Calculations on a Ta-on-Pt substitution in 1T-PtS₂ (1 in every 9 substituted) with r2SCAN-L yield a total spin moment per cell of 1 Bohr magnetons and a largest single-site spin moment (m_max) of 0.321 Bohr magnetons.
With mBJ, we obtain for the neutral I vacancy in K₂TeI₄ (I4/mmm, #139) (28 atoms per supercell) a total spin moment per cell of 1 Bohr magnetons and a largest single-site spin moment (m_max) of 0.407 Bohr magnetons.
Calculations on the neutral Cs vacancy (7-fold site) in Cs₂Se₂O₅ (P1, #1) (27 atoms per supercell) with GGA-PBEsol yield a total spin moment per cell of 1 Bohr magnetons and a largest single-site spin moment (m_max) of 0.123 Bohr magnetons.
With TM, we obtain for the neutral Cu vacancy in FrCuCl₃ (C2/c, #15) (30 atoms per supercell) a total spin moment per cell of 3 Bohr magnetons and a largest single-site spin moment (m_max) of 0.544 Bohr magnetons.
With PBEsol+SOC, we obtain for Fe substituting for Zr in reidite (ZrSiO4) (I41/a) (1 in 8) (remark: doubtful: the moment doesn't fit the electron count, so bands are partly filled on this k-mesh) a total spin moment per cell of 4.443 Bohr magnetons, a largest single-site spin moment (m_max) of 3.892 Bohr magnetons and a maximum absolute local orbital moment of 0.018 Bohr magnetons.
With HSE, we obtain for Cl substituting for O (next to 1 Cr and 2 Sc) in Sc2IrCrO8 (Cmmm) (12.5% Cl) (remark: doubtful) a total spin moment per cell of 0.000 Bohr magnetons and a largest single-site spin moment (m_max) of 2.183 Bohr magnetons.
Calculations on a Zn-on-Ag substitution in Na₂AgCl₃ (C2/m, #12) (1 in every 5 substituted) with r²SCAN yield a total spin moment per cell of 0.999 Bohr magnetons and a largest single-site spin moment (m_max) of 0.405 Bohr magnetons.
With GGA-PBEsol, we obtain for a Co-on-Mg substitution in ilmenite-type MgGeO₃ (1 in every 8 substituted) a total spin moment per cell of 3 Bohr magnetons and a largest single-site spin moment (m_max) of 2.498 Bohr magnetons.